Computed values

Cs2TcF6 (P-3m1) was studied in r2SCAN, where its Weiss temperature equals -2.5 K. Within r2SCAN, Zr3MnN (Cmcm) (remark: With all its spins parallel, the crystal lies 41 meV per spin above this order in r2SCAN, which is far less than in the model. So its spins don't follow the model, and none of these values can be relied on) is found to have a Weiss temperature of -322 K. GaAg₂La₃ (P3̄m1, #164) was studied in r2SCAN, where its Weiss temperature equals 46 K. Within r2SCAN, IrRhBa₂O₆ (C2/m, #12) is found to have a Weiss temperature of 102 K. Within r²SCAN+U, CrIn₂MgF₆ (I4/mmm, #139) is found to have a Weiss temperature of 0.38 K. Within r²SCAN+U+rVV10, Mn₂BrCl₃ (C2/m, #12) is found to have a Weiss temperature of 10 K. Cu3(PO4)2 (R3) was studied in r²SCAN+U (remark: Some of its fitted couplings may be false, so none of these values can be relied on), where its Weiss temperature equals -10 K. Cr₂MnTeO₈ (Cmmm, #65) was studied in r²SCAN+U, where its Weiss temperature equals -118 K. Within r²SCAN+U, melanothallite (Cu₂OCl₂) is found to have a Weiss temperature of -18 K. Within r2SCAN, CoMo₂VP₄ (P3̄m1, #164) (remark: With all its spins parallel, the crystal lies 25 meV per spin above this order in r2SCAN, which is far less than in the model. So its spins don't follow the model, and none of these values can be relied on) is found to have a Weiss temperature of -391 K. C₈H₁₆HgMnN₁₂S₈ (I4̄, #82) was studied in r²SCAN+rVV10, where its Weiss temperature equals -2.1 K. Within r2SCAN, ZnPd₂Y₈ (C2/m, #12) is found to have a Weiss temperature of 26 K. Within r²SCAN+rVV10, Hf₂MnK₂Te₆ (C2/m, #12) is found to have a Weiss temperature of -21 K. MnP₂O₇ (P1̄, #2) was studied in r²SCAN+U, where its Weiss temperature equals 8.4 K. FeBiBa₂O₆ (Fm3̄m, #225) was studied in r2SCAN, where its Weiss temperature equals -601 K. Within r²SCAN+U+rVV10, CrGdCl₆ (C2, #5) is found to have a Weiss temperature of -4.1 K. Mo₂VCsO₈ (P3̄m1, #164) was studied in r²SCAN+U, where its Weiss temperature equals -13 K. FeCu₂AsO₆ (P1, #1) was studied in r²SCAN+U, where its Weiss temperature equals -66 K. Within r²SCAN+U, ZnCuSi₂O₆ (C2/c, #15) is found to have a Weiss temperature of -3.0 K. Within r2SCAN, Ag₂Ba₂F₇ (C2/m, #12) is found to have a Weiss temperature of 343 K. Rh₁₄NiMg (P4/mmm, #123) was studied in r2SCAN, where its Weiss temperature equals 129 K. C₁₂H₁₄CoF₂N₂O₈ (C2/m, #12) was studied in r²SCAN+rVV10, where its Weiss temperature equals -1.1 K. Within r2SCAN, GaCrV₂ (P4₂/mmc, #131) (remark: With all its spins parallel, the crystal lies 84 meV per spin above this order in r2SCAN, which is far less than in the model. So its spins don't follow the model, and none of these values can be relied on) is found to have a Weiss temperature of -2850 K. Ag3MgF6 (P21/c) was studied in r2SCAN, where its Weiss temperature equals 5.2 K.